First-principles data

crystal	space group	theory	result
CaLaPd₅Ga₂	P4/mmm, #123	r²SCAN	avg. Im ε_inter for λ from 800 to 2500 nm 34
Y₄ZnSe₃	Pm3̄m, #221	r²SCAN	heat of formation -1.62 eV/atom
Ca4AuZn2	I4/mmm	r²SCAN	total magnetic moment per atom 0.00 μB/atom
C₁₆H₁₄F₂N₂O₂	P1̄, #2	r2SCAN+rVV10 shifted to the HSE06 gap	index of refraction at 30° to the b-axis for a wavelength of 589 nm 1.69; refractive index for 589 nm light polarised at an angle of 26° to the a-axis 1.72; refractive index at 589 nm at 30° to the c axis 1.94
LaRhGa₃	Cmcm, #63	r²SCAN	volume-normalised absorption cross-section of a small spherical particle in water over 400–700 nm 15 μm²/μm³; volume-normalised absorption cross-section of a small spherical particle in water over 700–1350 nm 5.5 μm²/μm³
C₂H₅LiO₂	Pbca, #61	r²SCAN	r²SCAN energy gap without spin-orbit interaction 5.59 eV
ScMg4Pd15	P4/mmm	r²SCAN	Sc 3d electron count per atom (filled states) 1.7; occupied Sc 3d band center relative to the Fermi level -2.65 eV; Pd 4d electron count per atom (filled states) 9.4; occupied Pd 4d band center relative to the Fermi level -2.60 eV
ZrCuGa	P6₃/mmc, #194	r²SCAN	CIELAB lightness 71; a* 3; b* value 3; colour coordinate C* (CIELAB) 5